Simulation summary

## an In vacancy near the interface of Al2O3 on cation-terminated In0.5Ga0.5As(001), 3.3 Å into the In0.5Ga0.5As from interface 2, the lower cation-terminated (001) face of In0.5Ga0.5As against Al2O3, at a site bonded to 4 As
r2SCAN results
remark: one site in one model; one charge is only metastable; the defect moves or rebonds away from this site; the same calculation in HSE06 missed its lab check
defect transition level (+2/+1) above E_V of In0.5Ga0.5As: -0.53 eV